With r2SCAN+rVV10, we obtain for CdI2-type VCl₂ a magnetic moment per atom of 0.00 μB per atom.
With r2SCAN+rVV10, we obtain for cubic PtSnSe [No. 198] a magnetic moment per atom of 0.00 μB per atom.
Calculations on orthorhombic CaIrGa [No. 62] with DFT-r2SCAN yield a magnetic moment per atom of 0.00 μB per atom.
With r2SCAN+rVV10, we obtain for trigonal Bi₂Ge₂S₅ [No. 164] a magnetic moment per atom of 0.00 μB per atom.
With r2SCAN+rVV10, we obtain for CuHg2AlTe4 [I-42m] a magnetic moment per atom of 0.00 μB per atom.
Calculations on BaCuInF7 [C2/c] with DFT-r2SCAN (remark: the magnetic order is undecided) yield a magnetic moment per atom of 0.10 μB per atom.
Calculations on orthorhombic SiAs₂ [No. 55] with r2SCAN+rVV10 yield a magnetic moment per atom of 0.00 μB per atom.
With DFT-r2SCAN, we obtain for orthorhombic perovskite NaTaO₃ [No. 62] a magnetic moment per atom of 0.00 μB per atom.
Calculations on MgSb2O6 [P42/mnm] with r2SCANh yield a magnetic moment per atom of 0.00 μB per atom.
With DFT-r2SCAN, we obtain for rhombohedral Na₂ZnIn₃ [No. 166] a magnetic moment per atom of 0.00 μB per atom.
Calculations on HCl [Cmc21] with rev-vdW-DF2 yield a magnetic moment per atom of 0.00 μB per atom.
With r2SCAN+U, we obtain for monoclinic Bi₂MnPdO₆ [No. 15] (remark: the magnetic order is undecided) a magnetic moment per atom of 0.50 μB per atom.
Calculations on tetragonal Be₂PbGeAs₄ [No. 82] with DFT-r2SCAN yield a magnetic moment per atom of 0.00 μB per atom.
Calculations on VGe2 [P6222] with DFT-r2SCAN yield a magnetic moment per atom of 0.14 μB per atom.
Calculations on tetragonal AgHg₂AlTe₄ [No. 82] with DFT-r2SCAN yield a magnetic moment per atom of 0.00 μB per atom.
With r2SCAN+rVV10, we obtain for In3TeSe3 [R-3] a magnetic moment per atom of 0.00 μB per atom.
With DFT-r2SCAN, we obtain for rhombohedral Ir₂ZrIn [No. 166] a magnetic moment per atom of 0.24 μB per atom.
With DFT-r2SCAN, we obtain for orthorhombic W₂CoB₂ [No. 71] a magnetic moment per atom of 0.00 μB per atom.
With DFT-r2SCAN, we obtain for tetragonal NdNi₂Sb₂ [No. 129] (remark: 4f moments left out) a magnetic moment per atom of 0.00 μB per atom.
With DFT-r2SCAN, we obtain for tetragonal Os₂Be₂Al [No. 127] a magnetic moment per atom of 0.00 μB per atom.
Calculations on tetragonal SmAuGa₃ [No. 107] with DFT-r2SCAN (remark: 4f moments left out) yield a magnetic moment per atom of 0.00 μB per atom.
With DFT-PBEsol, we obtain for monoclinic Sr₄Rh₃C₅ [No. 12] a magnetic moment per atom of 0.00 μB per atom.
With optB86b-vdW, we obtain for rhombohedral Sn₃Se₄ [No. 166] a magnetic moment per atom of 0.00 μB per atom.
Calculations on tetragonal Ca₂BiH [No. 129] with DFT-HSE06 yield a magnetic moment per atom of 0.00 μB per atom.
Calculations on monoclinic LiSiS₂ [No. 13] with r2SCAN+rVV10 yield a magnetic moment per atom of 0.00 μB per atom.
Calculations on rhombohedral Zr₂PSe₂ [No. 166] with r2SCAN+rVV10 yield a magnetic moment per atom of 0.00 μB per atom.
With r2SCAN+rVV10, we obtain for orthorhombic Lu₂TiO₅ [No. 63] a magnetic moment per atom of 0.00 μB per atom.
With DFT-r2SCAN, we obtain for ScHfRu2 [Fm-3m] a magnetic moment per atom of 0.00 μB per atom.
Calculations on L21 Fe₂CrAl with DFT-r2SCAN yield a magnetic moment per atom of 0.00 μB per atom. Experiment gives Fe2CrAl (Fm-3m) a saturation moment per atom of 0.417 μB (L2_1).
With DFT-HSE06, we obtain for chalcopyrite AgGaSe2 [I-42d] a magnetic moment per atom of 0.00 μB per atom.
Calculations on cubic Zr₃WN₆ [No. 206] with DFT-r2SCAN yield a magnetic moment per atom of 0.00 μB per atom.
With r2SCAN+rVV10, we obtain for tetragonal FePd₇ [No. 139] a magnetic moment per atom of 0.72 μB per atom.